Calculated properties

optB88-vdW predicts that a (0001) film of Zr3Al (about 10 Å thick, with Hf for the outermost Zr) has a vacuum work function of 4.4 eV.
DFT (PBEsol) predicts that an As-for-Se substitution (next to 3 Ge) in a sheet of GeSb2Se4 (1-in-16 replacement) (remark: doubtful) has a vacuum work function of 5.2 eV.
DFT (PBEsol) gives a (100) thin film of InAu3 (approximately 7 Å thick, with Li on the outermost Au sites) a vacuum work function of 3.5 eV.
DFT (PBE) predicts that a (100) slab of Al2NiPt in Pmn21, #31 (4.1-Å-thick slab) has a vacuum work function of 4.7 eV.
r2SCAN meta-GGA gives a (10-10) slab of NbTa2C3 in P-3m1, #164 (5.4-Å-thick slab) a vacuum work function of 4.3 eV.
DFT (PBE) gives the (11-20) surface of PdAgCuIn in P3m1 (6.1 Å film) a vacuum work function of 4.2 eV.
r2SCAN meta-GGA predicts that a (001) slab of tetragonal AgCs2F4 (22.2-Å-thick slab) has a vacuum work function of 4.4 eV.
DFT (PBEsol) gives a (101) slab of CoNb4Si in P4/mcc, #124 (5.8-Å-thick slab) a vacuum work function of 4.1 eV.
DFT-LDA gives the (11-20) surface of InAlAsSb in R3m (5.9 Å film) a vacuum work function of 4.4 eV.
r2SCAN+D3(BJ) gives a (0001) slab of hexagonal close-packed lutetium (13.4-Å-thick slab) a vacuum work function of 3.5 eV. When Lu (P63/mmc) is measured, the work function is 3.14 eV (thermionic).
DFT (PBE) gives the (010) surface of YbZrSi2 in Amm2 (8.2 Å film) a vacuum work function of 3.6 eV.
DFT (PBEsol) gives a (100) slab of C49 titanium disilicide (3.5-Å-thick slab) a vacuum work function of 4.4 eV. Experimentally, TiSi2 (Fddd) has a work function of 3.95 eV.
DFT (PBEsol) predicts that the (10-10) surface of hexagonal Pd2Ge in P-62m (5.8 Å film) has a vacuum work function of 4.7 eV.
DFT (PBE) predicts that a (110) thin film of GaLiNaH2 (ca. 8 Å thick, in the ordered crystal's own setting, outermost Na sites occupied by Rb) has a vacuum work function of 1.5 eV.
DFT (PBE) predicts that a (11-20) slab of InBAs2 in P3m1, #156 (5.6-Å-thick slab) has a vacuum work function of 4.7 eV.
DFT (PBEsol) predicts that the (010) surface of BaSr in Cmmm (6.7 Å film) has a vacuum work function of 2.5 eV.
DFT (PBEsol) gives a (010) slab of NiAsP in Pca21, #29 (16.7-Å-thick slab) a vacuum work function of 4.7 eV.
DFT-LDA gives a (100) slab of NiPtMo in Imm2, #44 (6.7-Å-thick slab) a vacuum work function of 4.7 eV.
DFT (PBEsol) gives a (100) slab of ordered Sc0.8Al0.2N in C2/m, #12 (18.0-Å-thick slab) a vacuum work function of 3.2 eV.
r2SCAN+SOC gives a (001) thin film of nickel monosilicide (approximately 8 Å thick, with Pt on the outermost Ni sites) a vacuum work function of 4.8 eV.
DFT (PBE) gives a (010) slab of ordered Hf0.5Ti0.5Si in P21/m, #11 (5.6-Å-thick slab) a vacuum work function of 4.0 eV.
DFT-LDA predicts that a (010) slab of Al2Mg in Cmmm, #65 (6.3-Å-thick slab) has a vacuum work function of 4.1 eV.
r2SCAN meta-GGA predicts that a (110) slab of Ti2ZrN2O in I4mm, #107 (4.4-Å-thick slab) has a vacuum work function of 2.4 eV.
DFT (PBEsol) gives a Cd-for-Sb substitution (site 1 of 2) in a sheet of GST124 (1-in-8 replacement) (remark: doubtful) a vacuum work function of 5.0 eV.
revTPSS predicts that a 2D sheet of 3R-MoSSe (N = 4 layers) (remark: doubtful) has a vacuum work function of 5.8 eV.
r2SCAN meta-GGA gives a (11-20) slab of PtSeTe in P3m1, #156 (5.9-Å-thick slab) a vacuum work function of 5.3 eV.
DFT (PBEsol) predicts that the (111) surface of PdSb2 in Pa-3 (3.7 Å film) (remark: doubtful) has a vacuum work function of 4.4 eV.
r2SCAN meta-GGA gives a (100) slab of RuSeTe in Pmn21, #31 (3.9-Å-thick slab) a vacuum work function of 5.0 eV.
DFT (PBEsol) predicts that a (001) slab of α-iron (5.6-Å-thick slab) has a vacuum work function of 4.1 eV. Measurements on it find a work function of 4.4 eV ((001) face, approximate value).
HSE03 gives a (001) slab of Cd2P3I in C2/c, #15 (14.7-Å-thick slab) (remark: doubtful: a missing or small moment may come from starting with too little spin, or none) a vacuum work function of 5.0 eV.
DFT (PBEsol) predicts that a (11-20) slab of dititanium nitride in R-3m, #166 (7.5-Å-thick slab) has a vacuum work function of 3.3 eV.
DFT (PBEsol) predicts that a (110) film of RuAl (about 11 Å thick) has a vacuum work function of 4.8 eV.